First-principles data

At the HSE06 level, a substitutional Zn atom (Zn$_\text{C}$) in cubic diamond (carbon) (uncharged, 2 unpaired e⁻) (remark: rough, as its spin state depends on the k-points) shows a d(Zn–C) to the closest C atom of 1.76 angstrom, a bond-stretching force constant k between Zn and its nearest C neighbor of 28.0 eV/Å², a zinc–carbon separation for the 2nd through 4th closest neighboring carbon atoms of 1.81 angstrom and a Zn–C stretching force constant for the 2nd to 4th nearest C atoms of 17.8 eV/Å².